Computed values

crystal	case	functional	remark	standard ΔG at 25 °C [kJ/mol]
aqueous conversion of [TeO(OH)2(H2O)] (seesaw, singlet) to [TeO(OH)2] (trigonal pyramidal, singlet)	H₂O(l) used to balance the equation	LC-ωPBE-D3(BJ)/SMD//B3LYP-D4 with no outer waters	not checked against measurements	-8.9
aqueous conversion of [Ni(C7H4O3)(H2O)4] (octahedral, triplet, ligand bound by 1 carboxyl O and 1 phenolic O) to [Ni(C7H4O3)(H2O)3] (square pyramidal, triplet, ligand bound by 1 carboxyl O and 1 phenolic O)	balanced by liquid water; ligand, in any protonation state: salicylate	r2SCAN-D4/SMD//B3LYP-D4 with no outer waters	not checked against measurements	19.8
aqueous conversion of [In(C2H3O3)(H2O)4]²⁺ (octahedral, singlet, ligand bound by 1 alcohol OH and 1 carboxyl O, protonated at coordinated alcohol O) to [In(C2H3O3)(H2O)6]²⁺ (dodecahedral, singlet, ligand bound by 1 alcohol OH and 1 carboxyl O, protonated at coordinated alcohol O)	balanced by liquid water; ligand, in any protonation state: glycolate	ωB97M-V/SMD//B3LYP-D4 with no outer waters	not checked against measurements	20.3
the aqueous conversion of [Mn(C2H7NO)(H2O)4]²⁺ (octahedral, sextet, ligand bound by 1 alcohol OH and 1 amine N, protonated at coordinated alcohol O) to [Mn(C2H7NO)(H2O)5]²⁺ (octahedral, sextet, ligand bound by 1 amine N, protonated at alcohol O)	balanced by liquid water; ligand, in any protonation state: ethanolamine	ωB97M-V/SMD//B3LYP-D4 with 12 explicit outer waters and a learned potential's vibrations	not checked against measurements; unsure by about 10 kJ/mol; a structure keeps a stray imaginary mode	16.0